Relaxed structures from a DFT study of the recoil ejection of W from the surface of initially bare W(110), then modified (added H: 10.6 per nm²)

They can include metastable forms, forms that only their symmetry keeps from distorting, and reference structures, such as a clean host or a free molecule. Many lattices were held, and may come from another functional. Learned potentials proposed many of the starting structures, and made any amorphous part.

A slab (9 H and 60 W atoms), relaxed in PBEsol with the first 24 atoms held:
69
Lattice="10.4849 0 0 -3.8127 8.0879 0 0 0 24" pbc="T T F"
W 1.43 0.674 2
W 6.672 0.674 2
W -0.953 2.022 2
W 4.289 2.022 2
W 1.906 3.37 2
W 7.149 3.37 2
W -0.477 4.718 2
W 4.766 4.718 2
W -2.86 6.066 2
W 2.383 6.066 2
W 0 7.414 2
W 5.242 7.414 2
W 0 0 4.235
W 5.242 0 4.235
W 2.86 1.348 4.235
W 8.102 1.348 4.235
W 0.477 2.696 4.235
W 5.719 2.696 4.235
W -1.906 4.044 4.235
W 3.336 4.044 4.235
W 0.953 5.392 4.235
W 6.196 5.392 4.235
W -1.43 6.74 4.235
W 3.813 6.74 4.235
W 6.674 0.673 6.447
W 1.908 3.369 6.448
W -2.857 6.065 6.448
W 1.433 0.673 6.451
W -0.95 2.021 6.453
W 4.292 2.021 6.45
W 7.152 3.369 6.45
W -0.474 4.717 6.45
W 4.769 4.717 6.453
W 2.386 6.065 6.451
W 0.003 7.413 6.453
W 5.245 7.413 6.45
W 8.109 1.339 8.664
W 2.859 1.352 8.671
W 0.485 2.687 8.664
W 5.727 2.68 8.667
W -1.907 4.048 8.671
W 3.343 4.035 8.664
W 0.961 5.376 8.667
W 6.204 5.383 8.664
W -1.423 6.731 8.664
W 3.812 6.744 8.671
W -3.805 8.072 8.667
W 1.438 8.079 8.664
W 1.431 0.64 10.828
W 4.325 2 10.832
W 9.559 1.96 10.802
W 7.15 3.336 10.828
W -0.441 4.695 10.832
W 4.793 4.656 10.802
W 2.384 6.032 10.828
W 0.027 7.352 10.802
W 5.278 7.391 10.832
W 6.692 0.64 10.869
W 1.926 3.336 10.869
W -2.84 6.032 10.869
H 4.989 0.58 11.92
H 2.584 1.92 11.934
H 7.798 1.913 11.922
H 0.223 3.276 11.92
H 3.032 4.609 11.922
H 8.303 4.616 11.934
H 5.942 5.972 11.92
H -1.734 7.305 11.922
H 3.537 7.312 11.934

A slab (9 H and 60 W atoms), relaxed in RPBE with the first 24 atoms held:
69
Lattice="10.4849 0 0 -3.8127 8.0879 0 0 0 24" pbc="T T F"
W 1.43 0.674 2
W 6.672 0.674 2
W -0.953 2.022 2
W 4.289 2.022 2
W 1.906 3.37 2
W 7.149 3.37 2
W -0.477 4.718 2
W 4.766 4.718 2
W -2.86 6.066 2
W 2.383 6.066 2
W 0 7.414 2
W 5.242 7.414 2
W 0 0 4.235
W 5.242 0 4.235
W 2.86 1.348 4.235
W 8.102 1.348 4.235
W 0.477 2.696 4.235
W 5.719 2.696 4.235
W -1.906 4.044 4.235
W 3.336 4.044 4.235
W 0.953 5.392 4.235
W 6.196 5.392 4.235
W -1.43 6.74 4.235
W 3.813 6.74 4.235
W 1.43 0.674 6.506
W 6.673 0.675 6.501
W -0.952 2.023 6.51
W 4.29 2.022 6.507
W 1.907 3.371 6.501
W 7.15 3.37 6.506
W -0.476 4.718 6.507
W 4.767 4.719 6.51
W -2.859 6.067 6.501
W 2.384 6.066 6.506
W 0.001 7.415 6.51
W 5.243 7.414 6.507
W 8.106 1.339 8.769
W 2.854 1.354 8.773
W 0.485 2.687 8.769
W 5.726 2.677 8.771
W 3.34 4.035 8.769
W 8.573 4.05 8.773
W 0.96 5.373 8.771
W 6.204 5.383 8.769
W -1.426 6.731 8.769
W 3.808 6.746 8.773
W 1.438 8.079 8.769
W 6.679 8.069 8.771
W -0.917 1.954 10.949
W 4.802 4.65 10.949
W 0.036 7.346 10.949
W 1.438 0.635 10.983
W 6.696 0.64 11.033
W 4.329 1.995 10.985
W 1.93 3.336 11.033
W 7.157 3.331 10.983
W -0.437 4.691 10.985
W -2.836 6.032 11.033
W 2.391 6.027 10.983
W 5.282 7.387 10.985
H 4.983 0.584 12.1
H 2.58 1.923 12.112
H 7.794 1.917 12.108
H 0.217 3.28 12.1
H 3.028 4.613 12.108
H 8.299 4.619 12.112
H 5.936 5.976 12.1
H -1.738 7.309 12.108
H 3.533 7.315 12.112
